Within ωB97X-D3(BJ), gaseous TiF2(OH)2⁺ (doublet, cation of: difluorodihydroxotitanium) is found to have a ∠O–Ti–O of 99 °.